Computed values

Compound; Case; Theory; Remark; Result
the aqueous cleavage of the Ge-H bond of GeF3-H by F⁻; 3 further explicit waters, etchant at 1 mol/L, an alternative to the lowest path found, associative path; PBE0-D3(BJ)/SMD//B3LYP-D4; "this method missed its lab check; rough, as a constrained structure stands in for a saddle; ωB97M-V's barriers for Ge and SiGe are far above those from measured etch rates"; effective activation Gibbs energy at 25 °C (maximum rise above the lowest preceding minimum, reactants included) 87.2 kJ mol⁻¹
oxidation of SiH2(OH)–Ge(GeH3)3 (SiGe model cluster) at the Si–Ge bond by CH3COOOH(aq); 3 further explicit waters, etchant at 1 mol/L, multistep oxidation; r²SCAN-D4/SMD//B3LYP-D4; "this method missed its lab check; ωB97M-V's barriers for Ge and SiGe are far above those from measured etch rates"; "effective activation Gibbs energy at 25 °C (maximum rise above the lowest preceding minimum, reactants included) 56.6 kJ mol⁻¹; base-10 logarithm of the per-bond Eyring rate in s⁻¹ at 25 °C and an etchant concentration of 1 mol L⁻¹ 2.9"
the aqueous cleavage of the Si-Si bond of SiH2-SiH2 in the ring SiH2(SiH2)4 (a cluster model of amorphous silicon) by HF2⁻; 3 further explicit waters, etchant at 1 mol/L, an alternative to the lowest path found, associative path; LC-ωPBE-D3(BJ)/SMD//B3LYP-D4; "this method missed its lab check; rough, as a constrained structure stands in for a saddle"; effective activation Gibbs energy at 25 °C (maximum rise above the lowest preceding minimum, reactants included) 105.0 kJ mol⁻¹
aqueous etch step in which acetic acid breaks the Ga-N bond of the GaN model cluster Ga(OH)2(H2O)-NHGa(OH)2(H2O); 3 further explicit waters, etchant at 1 mol/L, a path on which the metal first binds the new group; ωB97M-V/C-PCM//B3LYP-D4; "this method missed its lab check; the metal has fewer neighbors than in many solids, so may react far more easily than its film; the metal may hold too few waters; ωB97M-V's barriers on metals are below measured ones; forms with a further bridge, which can be much lower, were left out"; "effective activation Gibbs energy at 25 °C (maximum rise above the lowest preceding minimum, reactants included) 30.1 kJ mol⁻¹; base-10 logarithm of the per-bond Eyring rate in s⁻¹ at 25 °C and an etchant concentration of 1 mol L⁻¹ 7.5"
Si-Si bond oxidation in an aqueous medium with HO2⁻ as the oxidant (silicon represented by a Si(SiH3)2(OH)-SiH3 cluster); 2 further explicit waters, etchant at 1 mol/L, multistep oxidation; r²SCAN-D4/SMD//B3LYP-D4; this method missed its lab check; "effective activation Gibbs energy at 25 °C (maximum rise above the lowest preceding minimum, reactants included) 29.9 kJ mol⁻¹; base-10 logarithm of the per-bond Eyring rate in s⁻¹ at 25 °C and an etchant concentration of 1 mol L⁻¹ 7.6"
splitting of the silicon model compound Si(SiH3)2(OH)-SiH3 at the Si-Si bond by HF in water; 3 further explicit waters, etchant at 1 mol/L, associative path; ωB97M-V/C-PCM//B3LYP-D4; this method missed its lab check; "effective activation Gibbs energy at 25 °C (maximum rise above the lowest preceding minimum, reactants included) 105.5 kJ mol⁻¹; base-10 logarithm of the per-bond Eyring rate in s⁻¹ at 25 °C and an etchant concentration of 1 mol L⁻¹ -5.7"
rupture of the silicon–oxygen bond of the low-k organosilicate model compound Si(CH3)2(OH)-OSi(OH)3 by the OH⁻ anion in an aqueous medium; 3 further explicit waters, etchant at 1 mol/L, associative path; ωB97M-V/SMD//B3LYP-D4; this method missed its lab check; "effective activation Gibbs energy at 25 °C (maximum rise above the lowest preceding minimum, reactants included) 77.1 kJ mol⁻¹; base-10 logarithm of the per-bond Eyring rate in s⁻¹ at 25 °C and an etchant concentration of 1 mol L⁻¹ -0.7; per-bond log_10(k_TST/L mol⁻¹ s⁻¹) at 25 °C in the dilute limit 3.6"
aqueous cleavage of the Ge-O bond of Ge(OH)3-OSiH3 (a cluster model of SiGe's oxide) by two HF; 3 further explicit waters, etchant at 1 mol/L, its parts already together, associative path; ωB97M-V/SMD//B3LYP-D4; this method missed its lab check; "effective activation Gibbs energy at 25 °C (maximum rise above the lowest preceding minimum, reactants included) 38.9 kJ mol⁻¹; log10 of the Eyring rate constant per bond (s⁻¹) at 25 °C and 1 M preassociated etchant 6.0"
the aqueous cleavage of the Si-C bond of SiF3-CH2SiH3 (a cluster model of SiC or SiCO) by OH⁻; 3 further explicit waters, etchant at 1 mol/L, associative path; ωB97M-V/C-PCM//B3LYP-D4; this method missed its lab check; "effective activation Gibbs energy at 25 °C (maximum rise above the lowest preceding minimum, reactants included) 132.9 kJ mol⁻¹; base-10 logarithm of the per-bond Eyring rate in s⁻¹ at 25 °C and an etchant concentration of 1 mol L⁻¹ -10.5"
water-induced Si–Si bond scission in the SiH2(OH)-SiH2OH cluster model of silicon in aqueous solution; 3 further explicit waters, in pure water, an alternative to the lowest path found, associative path; ωB97M-V/SMD//B3LYP-D4; this method missed its lab check; effective activation Gibbs energy at 25 °C (maximum rise above the lowest preceding minimum, reactants included) 110.1 kJ mol⁻¹
H3PO4-assisted Si(NH2)(OH)2-NHSiH3 + H2O reaction (aqueous Si–N cleavage, silicon nitride cluster model); 3 further explicit waters, etchant at 1 mol/L, associative path; PBE0-D3(BJ)/SMD//B3LYP-D4; "this method missed its lab check; probably overstates the barrier, as another protonated group would leave first; ωB97M-V's Si-N barriers are far below those from measured etch rates"; "free energy of activation ΔG_act (25 °C, max. rise from reactants or any prior minimum, even off-path) 46.9 kJ mol⁻¹; base-10 logarithm of the per-bond Eyring rate in s⁻¹ at 25 °C and an etchant concentration of 1 mol L⁻¹ 4.6"
F⁻ attack on Si(OH)3-Cl in water with cleavage of the Si–Cl bond; 3 further explicit waters, etchant at 1 mol/L, an alternative to the lowest path found, direct path with no adduct; r²SCAN-D4/SMD//B3LYP-D4; this method missed its lab check; effective activation Gibbs energy at 25 °C (maximum rise above the lowest preceding minimum, reactants included) 29.9 kJ mol⁻¹
SiH3-Cl + H3O⁺(aq) (acid hydrolysis, Si–Cl cleavage); 3 further explicit waters, etchant at 1 mol/L, associative path; LC-ωPBE-D3(BJ)/SMD//B3LYP-D4; "this method missed its lab check; probably too high, as the hydronium must stay beside the bond"; "effective activation Gibbs energy at 25 °C (maximum rise above the lowest preceding minimum, reactants included) 66.7 kJ mol⁻¹; base-10 logarithm of the per-bond Eyring rate in s⁻¹ at 25 °C and an etchant concentration of 1 mol L⁻¹ 1.1"
the aqueous cleavage of the Ga-As bond of Ga(OH)2(H2O)-AsH2 (a cluster model of GaAs) by OH⁻; 2 further explicit waters, etchant at 1 mol/L, an alternative to the lowest path found, hydrolysis; r²SCAN-D4/SMD//B3LYP-D4; "this method missed its lab check; the metal has fewer neighbors than in many solids, so may react far more easily than its film; the metal may hold too few waters; ωB97M-V's barriers on metals are below measured ones"; effective activation Gibbs energy at 25 °C (maximum rise above the lowest preceding minimum, reactants included) 114.1 kJ mol⁻¹
In(OH)2(H2O)-OIn(OH)2(H2O) + 2 HF reaction (aqueous, In-O cleavage, In2O3 cluster model); 3 further explicit waters, etchant at 1 mol/L, its parts already together, a path on which the metal first binds the new group; ωB97M-V/C-PCM//B3LYP-D4; "this method missed its lab check; the metal has fewer neighbors than in many solids, so may react far more easily than its film; the metal may hold too few waters; ωB97M-V's barriers on metals are below measured ones; forms with a further bridge, which can be much lower, were left out"; "effective activation Gibbs energy at 25 °C (maximum rise above the lowest preceding minimum, reactants included) 45.7 kJ mol⁻¹; log10 of the Eyring rate constant per bond (s⁻¹) at 25 °C and 1 M preassociated etchant 4.8"
splitting of the silicon model compound Si(SiH3)F2-SiH3 at the Si-Si bond by HF in water; 1 further explicit water, etchant at 1 mol/L, direct path with no adduct; ωB97M-V/SMD//B3LYP-D4; this method missed its lab check; "effective activation Gibbs energy at 25 °C (maximum rise above the lowest preceding minimum, reactants included) 114.1 kJ mol⁻¹; base-10 logarithm of the per-bond Eyring rate in s⁻¹ at 25 °C and an etchant concentration of 1 mol L⁻¹ -7.2; per-bond log_10(k_TST/L mol⁻¹ s⁻¹) at 25 °C in the dilute limit -7.2"
Ge(GeH3)2(OH)–H + HF reaction in water (Ge–H cleavage, germanium cluster model); 3 further explicit waters, etchant at 1 mol/L, direct path with no adduct; r²SCAN-D4/SMD//B3LYP-D4; "this method missed its lab check; ωB97M-V's barriers for Ge and SiGe are far above those from measured etch rates"; "effective activation Gibbs energy at 25 °C (maximum rise above the lowest preceding minimum, reactants included) 102.8 kJ mol⁻¹; base-10 logarithm of the per-bond Eyring rate in s⁻¹ at 25 °C and an etchant concentration of 1 mol L⁻¹ -5.2"
SiH(GeH3)F-H + CH3CO3H reaction in water (Si-H bond oxidation, SiGe cluster model); 3 further explicit waters, etchant at 1 mol/L, multistep oxidation; LC-ωPBE-D3(BJ)/SMD//B3LYP-D4; this method missed its lab check; "effective activation Gibbs energy at 25 °C (maximum rise above the lowest preceding minimum, reactants included) 104.6 kJ mol⁻¹; base-10 logarithm of the per-bond Eyring rate in s⁻¹ at 25 °C and an etchant concentration of 1 mol L⁻¹ -5.5"
aqueous-phase Si–H scission of Si(OH)2F-H by HF; 3 further explicit waters, etchant at 1 mol/L, an alternative to the lowest path found, associative path; ωB97M-V/C-PCM//B3LYP-D4; this method missed its lab check; effective activation Gibbs energy at 25 °C (maximum rise above the lowest preceding minimum, reactants included) 79.2 kJ mol⁻¹
ethylenediamine-mediated aqueous Si–N bond hydrolysis in the Si(NHSiH3)2F-NHSiH3 cluster model of SiN_x; 3 further explicit waters, etchant at 1 mol/L, associative path; ωB97M-V/C-PCM//B3LYP-D4; "this method missed its lab check; ωB97M-V's Si-N barriers are far below those from measured etch rates"; "effective activation Gibbs energy at 25 °C (maximum rise above the lowest preceding minimum, reactants included) 48.0 kJ mol⁻¹; base-10 logarithm of the per-bond Eyring rate in s⁻¹ at 25 °C and an etchant concentration of 1 mol L⁻¹ 4.4"
aqueous cleavage of the Si-C bond of Si(OH)3-CH=CH2 (a cluster model of a low-k film, as made or after a plasma) by water; 3 further explicit waters, in pure water, an alternative to the lowest path found, direct path with no adduct; DLPNO-CCSD(T)/CBS//B3LYP-D4 plus ωB97M-V/SMD solvation; this method missed its lab check; effective activation Gibbs energy at 25 °C (maximum rise above the lowest preceding minimum, reactants included) 186.0 kJ mol⁻¹
the aqueous cleavage of the Ge-H bond of GeH(GeH3)(OH)-H (a cluster model of germanium) by OH⁻; 3 further explicit waters, etchant at 1 mol/L, associative path; PBE0-D3(BJ)/SMD//B3LYP-D4; "this method missed its lab check; ωB97M-V's barriers for Ge and SiGe are far above those from measured etch rates"; "effective activation Gibbs energy at 25 °C (maximum rise above the lowest preceding minimum, reactants included) 109.7 kJ mol⁻¹; base-10 logarithm of the per-bond Eyring rate in s⁻¹ at 25 °C and an etchant concentration of 1 mol L⁻¹ -6.4"
aqueous cleavage of the Si-O bond of Si(OH)2-O in the ring Si(OH)2O(Si(OH)2O)3 (a cluster model of SiO2) by water (helped by H3PO4); 3 further explicit waters, etchant at 1 mol/L, associative path; ωB97M-V/SMD//B3LYP-D4; this method missed its lab check; "effective activation Gibbs energy at 25 °C (maximum rise above the lowest preceding minimum, reactants included) 75.6 kJ mol⁻¹; base-10 logarithm of the per-bond Eyring rate in s⁻¹ at 25 °C and an etchant concentration of 1 mol L⁻¹ -0.4; per-bond log_10(k_TST/L mol⁻¹ s⁻¹) at 25 °C in the dilute limit 2.1"
aqueous-phase oxidation of SiH2(OH)-Ge(SiH3)3 (a model cluster for SiGe) with H2O2 at the Si-Ge bond; 3 further explicit waters, etchant at 1 mol/L, multistep oxidation; ωB97M-V/C-PCM//B3LYP-D4; "this method missed its lab check; ωB97M-V's barriers for Ge and SiGe are far above those from measured etch rates"; "effective activation Gibbs energy at 25 °C (maximum rise above the lowest preceding minimum, reactants included) 91.7 kJ mol⁻¹; base-10 logarithm of the per-bond Eyring rate in s⁻¹ at 25 °C and an etchant concentration of 1 mol L⁻¹ -3.3"
aqueous cleavage of the Si-N bond of Si(OH)2-NH in the ring Si(OH)2NH(SiH2NH)2 (a cluster model of silicon nitride) by HF with H3O⁺; 3 further explicit waters, etchant at 1 mol/L, its parts already together, an alternative to the lowest path found, associative path; PBE0-D3(BJ)/SMD//B3LYP-D4; "this method missed its lab check; rough, as a constrained structure stands in for a saddle; ωB97M-V's Si-N barriers are far below those from measured etch rates"; effective activation Gibbs energy at 25 °C (maximum rise above the lowest preceding minimum, reactants included) 25.5 kJ mol⁻¹
hydrolysis of the Si–N bond in the silicon nitride cluster model Si(OH)3-N(SiH3)2 by water in aqueous solution; 3 further explicit waters, in pure water, associative path; ωB97M-V/C-PCM//B3LYP-D4; "this method missed its lab check; ωB97M-V's Si-N barriers are far below those from measured etch rates"; "effective activation Gibbs energy at 25 °C (maximum rise above the lowest preceding minimum, reactants included) 107.3 kJ mol⁻¹; log10 of the reaction rate per bond in 1/s from the Eyring equation for pure water at 25 °C -6.0"
the aqueous oxidation of the Ga-P bond of Ga(OH)2(H2O)-PH2 (a cluster model of GaP) by H2O2; 3 further explicit waters, etchant at 1 mol/L, multistep oxidation; DLPNO-CCSD(T)/CBS//B3LYP-D4 plus ωB97M-V/SMD solvation; "this method missed its lab check; the metal has fewer neighbors than in many solids, so may react far more easily than its film; the metal may hold too few waters; ωB97M-V's barriers on metals are below measured ones"; "effective activation Gibbs energy at 25 °C (maximum rise above the lowest preceding minimum, reactants included) 98.2 kJ mol⁻¹; base-10 logarithm of the per-bond Eyring rate in s⁻¹ at 25 °C and an etchant concentration of 1 mol L⁻¹ -4.4"
aqueous Si-Ge scission with HF2⁻ as the etching species (Si(GeH3)(OH)2-GeH3 cluster for SiGe); no further explicit waters, etchant at 1 mol/L, associative path; DLPNO-CCSD(T)/CBS//B3LYP-D4 plus ωB97M-V/SMD solvation; "this method missed its lab check; with so few waters the separated reactants lie too high, so the etchant seems too reactive; ωB97M-V's barriers for Ge and SiGe are far above those from measured etch rates"; "effective activation Gibbs energy at 25 °C (maximum rise above the lowest preceding minimum, reactants included) 39.6 kJ mol⁻¹; base-10 logarithm of the per-bond Eyring rate in s⁻¹ at 25 °C and an etchant concentration of 1 mol L⁻¹ 5.9"
Si–N scission by H3PO4(aq) at Si(NH2)2-NH in cyclo-Si(NH2)2NH(SiH2NH) (Si3N4 cluster model); 3 further explicit waters, etchant at 1 mol/L, associative path; ωB97M-V/SMD//B3LYP-D4; "this method missed its lab check; ωB97M-V's Si-N barriers are far below those from measured etch rates"; "effective activation Gibbs energy at 25 °C (maximum rise above the lowest preceding minimum, reactants included) 11.4 kJ mol⁻¹; base-10 logarithm of the per-bond Eyring rate in s⁻¹ at 25 °C and an etchant concentration of 1 mol L⁻¹ 10.8"
the aqueous cleavage of the Si-C bond of Si(CH3)3-CH3 (a cluster model of a low-k organosilicate) by F⁻; 3 further explicit waters, etchant at 1 mol/L, direct path with no adduct; DLPNO-CCSD(T)/CBS//B3LYP-D4 plus ωB97M-V/SMD solvation; "this method missed its lab check; B3LYP-D4 and ωB97M-V disagree, so the saddle may be misplaced"; "effective activation Gibbs energy at 25 °C (maximum rise above the lowest preceding minimum, reactants included) 201.9 kJ mol⁻¹; base-10 logarithm of the per-bond Eyring rate in s⁻¹ at 25 °C and an etchant concentration of 1 mol L⁻¹ -22.6"
the aqueous oxidation of the Si-Si bond of Si(SiH3)2(OH)-SiH3 (a cluster model of silicon) by H2O2; 2 further explicit waters, etchant at 1 mol/L, multistep oxidation; DLPNO-CCSD(T)/CBS//B3LYP-D4 plus ωB97M-V/SMD solvation; this method missed its lab check; "effective activation Gibbs energy at 25 °C (maximum rise above the lowest preceding minimum, reactants included) 113.0 kJ mol⁻¹; base-10 logarithm of the per-bond Eyring rate in s⁻¹ at 25 °C and an etchant concentration of 1 mol L⁻¹ -7.0"
aqueous Si-Ge scission with HF2⁻ as the etching species (Si(SiH3)2(OH)-GeH3 cluster for SiGe); 3 further explicit waters, etchant at 1 mol/L, associative path; r²SCAN-D4/SMD//B3LYP-D4; "this method missed its lab check; rough, as its top isn't a saddle; ωB97M-V's barriers for Ge and SiGe are far above those from measured etch rates"; "effective activation Gibbs energy at 25 °C (maximum rise above the lowest preceding minimum, reactants included) 58.6 kJ mol⁻¹; base-10 logarithm of the per-bond Eyring rate in s⁻¹ at 25 °C and an etchant concentration of 1 mol L⁻¹ 2.5"